{"formula": "rutile (titanium(IV) oxide)", "case": "molybdenum replacing titanium, charge +2, atom: Ti with 6 O at 1.87 to 2.12 Å, 3.6 Å from the defect", "xc": "r2SCAN ΔSCF", "remark": "such values missed their lab check, which had only other elements", "Ti 2p binding energy shift with respect to the pristine bulk [eV]": -0.07, "initial-state term of ΔE_B(Ti 2p) (defective minus perfect crystal) [eV]": -0.11, "screening contribution to the Ti 2p binding-energy shift with respect to the pristine crystal [eV]": 0.04}